First-principles data

crystal; space group; method; remark; enthalpy of mixing ΔH_mix from the F-43m end members SiGe and SiC [meV per atom]
Si2GeC; P-4m2; PET-MAD-S 1.6 (machine-learned potential); doubtful: the cell and its end members may not have kept one structure; 436.5